Calculated properties

B4 ZnO, Mg_Zn, charge 0; r2SCAN (remark: such values missed their lab check); initial-state O 1s core-level shift (CLS) in binding energy vs. pristine bulk, mean over 4 atoms 2.0 Å from the defect centre -0.26 eV; initial-state shift in O 1s core-electron binding energy (ΔCEBE) from its perfect-crystal value, for a single atom 3.2 Å from the defect center 0.00 eV; initial-state O 1s core-level shift (CLS) in binding energy vs. pristine bulk, mean over 2 atoms 3.8 Å from the defect centre -0.01 eV; initial-state shift in O 1s core-electron binding energy (ΔCEBE) from its perfect-crystal value, for a single atom 5.0 Å from the defect center 0.01 eV
polar orthorhombic Hf₀.₅Zr₀.₅O₂ whose cation sites are 12.5% Al and 6.25% Ti, with 3.12% of the O sites vacant to compensate, stress-free, one quasi-random Hf13Zr13Al4Ti2O62 cell; PBEsol (remark: not checked against measurements; a more distorted form of the stress-free polar phase is lower); average high-frequency dielectric constant ε_∞ 5.14
ruthenium (0001) surface, bare before adsorption, with 23.8 × 10¹⁴ F atoms/cm² adsorbed, reaction 1/2 F2(g) → F(surface), 0.76 nm² cell; rev-vdW-DF2//r2SCAN+rVV10 (remark: r2SCAN+rVV10 missed its lab check; a rebuilt layer, which a real surface needn't reach); avg. reaction energy, zero to current coverage -2.45 eV; average ΔE of reaction over the coverage range from 15.9 per nm² to the present coverage -2.03 eV
monoclinic HfO2 (P21/c), Y on Hf's site, charge -1; PBEsol; distance between Y and its 7th closest O neighbour 2.32 Å; k_stretch(Y–O) for the 7th nearest O 2.4 eV/Å²
orthorhombic Ta₂NiSe₅, r2SCAN structure, axes a < b < c; r2SCAN + SOC + Boltzmann transport with a constant mean free path (remark: the same calculation in r2SCAN missed its lab check; without dispersion, so weakly bound layers or chains may lie too far apart; the mean Hall coefficient's sign depends on the scattering that is assumed; so anisotropic that a polycrystal's value can lie far from the mean); effective carrier density derived from the magnitude of the averaged Hall coefficient at 295 K 0.282 ×10²² cm⁻³; μ_H/λ at 295 K (mean free path λ in nm) 1.77 cm²/Vs
Mn(C₅H₅)(CO)₃ in solid form, molecular crystal, space group P21/c, 4 formula units per primitive cell; rev-vdW-DF2; average manganese–carbon bond length 2.007 Å; min. intermol. O-H dist. 2.35 Å; min. intermol. C-H dist. 2.79 Å; min. intermol. O-C dist. 3.19 Å; min. intermol. Mn-C dist. 4.20 Å
amorphous InGaZnO4, O atom (bonded to 2 In, 1 Ga and 1 Zn; 3.06 Å from the defect) at an O vacancy (charge 0; the missing O was bonded to 1 In, 1 Ga and 2 Zn; nearest metals Ga at 1.5 Å, Zn at 1.7 Å, In at 2.3 Å, Zn at 2.6 Å and Zn at 3.3 Å); HSE06 on r2SCAN geometries (remark: such values missed their lab check; a learned potential made the glass); NQCC C_Q for ¹⁷O 2.84 MHz
Zr₂Si (No. 140), 0.2 at.% excess Zr; r2SCAN + transition-state theory with r2SCAN vibrations (remark: this method missed its lab check on diffusion in compounds; a lower path may exist); Arrhenius activation energy of the basal-plane mass-transport diffusion coefficient of complete formula units (not a tracer coefficient) at 300 °C 5.57 eV; log10 D of whole formula units (D in cm²/s, net transport, not tracer) at 100 °C, perpendicular to the c axis -75.3; log10 D of whole formula units (D in cm²/s, net transport, not tracer) at 300 °C, perpendicular to the c axis -49.0; log10 D of whole formula units (D in cm²/s, net transport, not tracer) at 400 °C, perpendicular to the c axis -41.8; D_0,⟂c(formula unit), net transport, not tracer 0.8 cm²/s; diffusional activation volume, net transport of stoichiometric formula units rather than tracer, in-plane (basal) 0.18 atomic volumes
NH₂-functionalized (101) face of α-cristobalite SiO₂ (4.9 groups/nm²), band of the bend of NH bonded to Hf and Si (one mode per cell) at the reacting site after the step N-H* + Hf(NEtMe)4 → N-Hf(NEtMe)3* + HNEtMe, 1.6 nm² cell; rev-vdW-DF2 (remark: such values missed their lab check in r2SCAN+rVV10; one of several forms of this termination; the product may have lower forms); band position (harmonic approximation) 1031 cm-1
polar orthorhombic (Pca21) HfO2 with Ba on 3.12% of the cation sites and compensating vacancies on 1.56% of the O sites, (001) film at -3% biaxial strain, one quasi-random Hf31BaO63 cell, uniform polarization reversal with oxygen crossing the cation planes, through Pbcm; LDA (remark: not checked against measurements); polarisation switching barrier 117.8 meV per formula unit; energy of the switched state referenced to the as-built state, dopants staying on the same sites -0.2 meV per formula unit; spontaneous polarisation along c, taken as half the switched charge 63.3 μC cm⁻²
amorphous Si₃N₄ with 4.3 NH₂ and 4.3 NH per 100 Å² of surface, RuO4 adsorbed on a full inhibitor layer of hexafluoroacetylacetone (enol) (bound by Hhfac + NH2* → C5HO2F6* + NH3; 1.7 per nm²), less one molecule per cell,, 1.16 nm² cell; r2SCAN+rVV10 (remark: not checked against measurements; one patch of a glass that a learned potential made; the slab has a lower form); molecular adsorption energy (negative if bound) -0.79 eV
gas-phase dissociative ionization e⁻ + Fe(CO)4(CNMe) → Fe(CO)3(CNMe)⁺ + CO + 2 e⁻, CNMe: methyl isocyanide; B2GP-PLYP-D3(BJ)//ωB97X-D3(BJ) (remark: this method's mean absolute error is over its lab check's limit; the double hybrid and the other functionals disagree; a ground state's spin is unsure); thermochemical threshold at 0 K 9.98 eV
non-crystalline In-Zn oxide of metal composition In:Zn = 1:5, In atom (bonded to 6 O; 3.72 Å from the defect) at an O vacancy holding one H (charge +1; as H on metal; the missing O was bonded to 4 Zn; nearest metals Zn at 1.8 Å, Zn at 1.8 Å, Zn at 2.4 Å, Zn at 2.9 Å and Zn at 3.1 Å); HSE06 on r2SCAN geometries (remark: such values missed their lab check, which had only other elements; a learned potential made the glass); ¹¹⁵In nuclear quadrupole coupling constant (C_Q) 199 MHz
elementary step MoO₂(CH₃)Br* + H* → MoO₂Br* + CH₄* on Mo(321); harmonic transition-state theory on optB88-vdW//rev-vdW-DF2 (remark: the same calculation in rev-vdW-DF2 missed its lab check on barriers; only an estimate, as no saddle converged); log10 of the forward rate coefficient in s⁻¹ per surface site at 200 °C, for unit coverages of the reactants -1.9; log10 of the forward rate coefficient in s⁻¹ per surface site at 300 °C, for unit coverages of the reactants 0.7; log10 of the forward rate coefficient in s⁻¹ per surface site at 400 °C, for unit coverages of the reactants 2.5; base-10 logarithm of the per-site reverse rate constant in s⁻¹ at 300 °C and unit coverages 1.0
clean (0001) surface of cobalt, reaction MoCl5 → MoCl5* (between the inhibitors) at a full inhibitor layer of acetylacetone (enol) (bound by Hacac → C5H7O2* + ½ H2; 2.7 per nm²), 1.47 nm² cell; r2SCAN+rVV10 (remark: not checked against measurements; the adsorbed precursor is ionized, so this holds only at about one per cell; the inhibitors move aside, over an unknown barrier; the top may be a constrained point on the way into the layer); transition-state energy relative to the adsorbed state 1.64 eV
monoclinic P21/c HfO₂ with 12.5% cation-site Nd doping and 3.12% of O sites vacant for charge compensation, stress-free, one quasi-random Hf28Nd4O62 cell; r2SCAN+rVV10 (remark: not checked against measurements); average high-frequency dielectric constant ε_∞ 4.51
Si-terminated hexagonal MoSi₂(101̄1) with adsorbed MoOBr₃; rev-vdW-DF2 (remark: this method missed its lab check on binding energies; the surface itself rearranges; some starts fell apart, so it may be short-lived); harmonic-oscillator adsorption free energy at 10 Pa, 200 °C -1.88 eV; harmonic-oscillator adsorption free energy at 10 Pa, 300 °C -1.56 eV; harmonic-oscillator adsorption free energy at 10 Pa, 400 °C -1.25 eV
otherwise clean Si(001)-2×1 with an in-plane strain of +3.0%, reaction PH2* → PH* + H* (decomposition of an adsorbed fragment; the group's H moves to a surface Si atom that is two bonds from its site, and its P atom bonds to a surface Si atom that is two bonds from its site) at the two atoms of one dimer (Si-PH2 and Si-H), 2.51 nm² cell; RPBE//r2SCAN+rVV10 (remark: not checked against measurements; a bare dimer is flat rather than buckled in some state; on this stretched face a flat dimer may be lower); reaction energy for forming the product at the most favourable site found -0.28 eV
o-ZrO₂ (Pca2₁, polar), (101) film at +2% biaxial strain; LDA (remark: not checked against measurements); a 5.219 Å; b lattice parameter 5.117 Å; c-axis lattice parameter 5.041 Å
OsSi (Pm-3m), averaged over orientations, single crystal with fully diffuse surfaces; r2SCAN + a Boltzmann size-effect model (remark: not checked against measurements; its bulk resistivity comes from a calculation that missed its lab check); square-wire resistivity at 295 K and 5 nm linewidth 37.5 μΩ·cm; square-wire resistivity at 295 K and 10 nm linewidth 21.4 μΩ·cm; square-wire resistivity at 295 K and 20 nm linewidth 13.1 μΩ·cm; square-wire resistivity at 295 K and 50 nm linewidth 7.90 μΩ·cm
Ti at the Rh(111)/TaN(0001) coincidence interface with Ta-terminated WC-type TaN, substituting on the most compressed Rh site, one solute atom per 1.00 nm², matched at 16:13 surface cells, rotated by 13.9°, TaN strained by 1.5% and 1.5%; r2SCAN (remark: not checked against measurements; an idealized interface, with no sites tried inside the TaN); segregation energy relative to a substitutional site in bulk Rh (negative = favorable segregation) 0.29 eV
ferroelectric o-phase (Pca21) Hf₀.₅Zr₀.₅O₂ (001) layer between two grounded N-terminated WN (0001) contacts, 8 cation planes thick, ordered alloy, NiAs-type WN strained to fit the film, abrupt single-domain model, polarization counted from cubic fluorite; PBEsol in Quantum ESPRESSO on r2SCAN+rVV10 geometries (remark: not checked against measurements; the electrode is strained by up to 7.2%; the relaxation didn't fully converge; an electrode reconstructed); E_⊥ in the film (normal to the film plane, negative if opposing P) 8.0 MV/cm
surface-bound CH₃I on (210)-oriented TiSi (silicon termination, axial lengths b < c < a); r2SCAN+rVV10//rev-vdW-DF2 (remark: the same calculation in rev-vdW-DF2 missed its lab check); adsorbate binding energy (negative = attractive) -0.96 eV; ΔE_f (vs. CH₄(g), HI(g), H₂(g)) -0.23 eV
fifth transition state in the aqueous cleavage of the Si-N bond of Si(NH2)2(OH)-NHSiH3 (a cluster model of silicon nitride) by acid hydrolysis with H3O⁺, 3 further explicit waters, etchant at 1 mol/L, associative path; at this point: Si-N breaks; ωB97M-V/SMD//B3LYP-D4; Si-N Wiberg bond order (bond to the leaving group) 0.15; IAO net charge q(Si) of the central atom 1.82 e; leaving-nitrogen IAO charge -0.99 e
aqueous cleavage of the Si-H bond of Si(SiH3)3-H (a cluster model of silicon) by HF with acetic acid, 3 further explicit waters, etchant at 1 mol/L, its parts already together, direct path with no adduct; ωB97M-V/C-PCM//B3LYP-D4 (remark: this method missed its lab check; the change with temperature is unreliable); lg(k/s⁻¹) per bond from Eyring theory at 80 °C and c(preassociated etchant) = 1 mol/L -3.3
the Cu vacancy on Al-terminated C2/m CuAl(11-1), top atoms shifted to the lowest form found in the cut's own cell, cell with β = 125°; RPBE + transition-state theory with r2SCAN vibrations (remark: the same calculation in r2SCAN missed its lab check on pure metals' adatoms; a lower path may exist; another, rearranged cut of this plane is lower; this form of the face wouldn't be stable in equilibrium); log10 of the defect diffusivity along [11̄0] in cm²/s at 300 °C -12.4
an isolated pair of neutral B and Zr atoms, lowest electronic state found; scalar-relativistic r2SCAN; HOMO level at 0.9 Å separation -2.32 eV; HOMO level at 1 Å separation -2.50 eV; HOMO level at 1.1 Å separation -3.13 eV; HOMO level at 1.2 Å separation -3.67 eV; HOMO level at 1.3 Å separation -4.03 eV; HOMO level at 1.4 Å separation -3.99 eV
substitutional C on the O site in freestanding SnO monolayer; r2SCAN+rVV10 (remark: such values missed their lab check); (+2/+1) level relative to the valence band maximum 0.24 eV; (+2/+1) level's depth below the conduction band minimum 3.18 eV; vacuum-referenced (+2/+1) charge transition level -5.61 eV; (+1/0) level relative to the valence band maximum 0.76 eV; (+1/0) level's depth below the conduction band minimum 2.66 eV; vacuum-referenced (+1/0) charge transition level -5.09 eV
unsupported (001) nanosheet comprising 5 cationic layers of orthorhombic Pca21-Hf₀.₅Zr₀.₅O₂, polar axis c, Hf and Zr in alternate planes, bare, faces named by its polarization as cut; LDA on r2SCAN+rVV10 geometries (remark: not checked against measurements); bulk energy of the parent phase with respect to monoclinic P21/c bulk 43.9 meV per cation
reaction Al(iPr-amd)(CH3)* → Al(iPr-amd)* + CH3* on Cu(111), iPr-amd: N,N'-diisopropylacetamidinate; optB88-vdW//rev-vdW-DF2 (remark: this method puts whole depositions too far uphill); reaction energy for separately adsorbed reactants and products 0.58 eV
α-Ge, Cᵢ, charge +1, 1 unpaired electron, no free-carrier scattering; r2SCAN + T-matrix and Boltzmann transport (remark: this method missed its lab check on dopants that give free carriers; leaves out scattering by the defect's spin or reorientation; rough, as its electronic state depends on the k-points); critical defect concentration for a 10% drop in κ_L at 300 K 8.4e+18 per cm³; critical defect concentration for a 50% drop in κ_L at 300 K 1.5e+20 per cm³
an isolated pair of neutral He and Ru atoms, lowest electronic state found, spin-unrestricted; scalar-relativistic r2SCAN; net number of unpaired spins at a separation of 1.4 Å 2; net number of unpaired spins at a separation of 1.5 Å 2; net number of unpaired spins at a separation of 1.6 Å 2; net number of unpaired spins at a separation of 1.8 Å 4; net number of unpaired spins at a separation of 2 Å 4; net number of unpaired spins at a separation of 2.2 Å 4